1. La8SbP3Te4 (R-3m): r2SCAN+rVV10 La 5d projected DOS at the Fermi level (states/eV per La atom) 0.63, La 4f projected DOS at the Fermi level (states/eV per La atom) 0.088, Sb 5s projected DOS at the Fermi level (states/eV per Sb atom) 0.002, Sb 5p projected DOS at the Fermi level (states/eV per Sb atom) 0.079, P 3p projected DOS at the Fermi level (states/eV per P atom) 0.049, Te 5s projected DOS at the Fermi level (states/eV per Te atom) 0.002
2. Zn3Rh2Ti3 (P-62m, #189): r²SCAN Ti 3d projected DOS at the Fermi level (states/eV per Ti atom) 1.04, Rh 4d projected DOS at the Fermi level (states/eV per Rh atom) 0.24, Zn 3d projected DOS at the Fermi level (states/eV per Zn atom) 0.012
3. CrInTe2 (R-3m, #166): r2SCAN+rVV10 In 5s projected DOS at the Fermi level (states/eV per In atom) 0.11, In 5p projected DOS at the Fermi level (states/eV per In atom) 0.31, Cr 3d projected DOS at the Fermi level (states/eV per Cr atom) 1.08, Te 5s projected DOS at the Fermi level (states/eV per Te atom) 0.093, Te 5p projected DOS at the Fermi level (states/eV per Te atom) 0.34
4. BiPd4SrAs2 (P4/mmm, #123): r²SCAN Sr 4d projected DOS at the Fermi level (states/eV per Sr atom) 0.27, Pd 4d projected DOS at the Fermi level (states/eV per Pd atom) 0.33, Bi 6s projected DOS at the Fermi level (states/eV per Bi atom) 0.048, Bi 6p projected DOS at the Fermi level (states/eV per Bi atom) 0.61, As 4s projected DOS at the Fermi level (states/eV per As atom) 0.064, As 4p projected DOS at the Fermi level (states/eV per As atom) 0.36
5. ScMn2Se3 (C2/m, #12): r²SCAN Mn 3d projected DOS at the Fermi level (states/eV per Mn atom) 0.21, Sc 3d projected DOS at the Fermi level (states/eV per Sc atom) 0.46, Se 4p projected DOS at the Fermi level (states/eV per Se atom) 0.028
6. MgRuIr6 (P4/mmm): r²SCAN Ru 4d projected DOS at the Fermi level (states/eV per Ru atom) 0.75, Ir 5d projected DOS at the Fermi level (states/eV per Ir atom) 0.70
7. PtPd3Ba2As4 (P-4m2, #115): r²SCAN Ba 5d projected DOS at the Fermi level (states/eV per Ba atom) 0.44, Pd 4d projected DOS at the Fermi level (states/eV per Pd atom) 0.39, Pt 5d projected DOS at the Fermi level (states/eV per Pt atom) 0.60, As 4s projected DOS at the Fermi level (states/eV per As atom) 0.048, As 4p projected DOS at the Fermi level (states/eV per As atom) 0.59
8. Rh2Ni2AsP (P4mm, #99): r²SCAN Ni 3d projected DOS at the Fermi level (states/eV per Ni atom) 0.14, Rh 4d projected DOS at the Fermi level (states/eV per Rh atom) 0.13, As 4s projected DOS at the Fermi level (states/eV per As atom) 0.019, As 4p projected DOS at the Fermi level (states/eV per As atom) 0.083, P 3p projected DOS at the Fermi level (states/eV per P atom) 0.092
9. In2IrZr (Cmcm, #63): r²SCAN Zr 4d projected DOS at the Fermi level (states/eV per Zr atom) 0.41, Ir 5d projected DOS at the Fermi level (states/eV per Ir atom) 0.15, In 5s projected DOS at the Fermi level (states/eV per In atom) 0.015, In 5p projected DOS at the Fermi level (states/eV per In atom) 0.12
10. Ru4SrAs12 skutterudite: r²SCAN Sr 4d projected DOS at the Fermi level (states/eV per Sr atom) 0.085, Ru 4d projected DOS at the Fermi level (states/eV per Ru atom) 0.56, As 4s projected DOS at the Fermi level (states/eV per As atom) 0.003, As 4p projected DOS at the Fermi level (states/eV per As atom) 0.18
11. WTi (Pmmn, #59): r²SCAN Ti 3d projected DOS at the Fermi level (states/eV per Ti atom) 1.16, W 5d projected DOS at the Fermi level (states/eV per W atom) 0.54
12. InAgCuCa (F-43m, #216): r²SCAN Ca 3d projected DOS at the Fermi level (states/eV per Ca atom) 0.48, Cu 3d projected DOS at the Fermi level (states/eV per Cu atom) 0.10, Ag 4d projected DOS at the Fermi level (states/eV per Ag atom) 0.056, In 5s projected DOS at the Fermi level (states/eV per In atom) 0.036, In 5p projected DOS at the Fermi level (states/eV per In atom) 0.72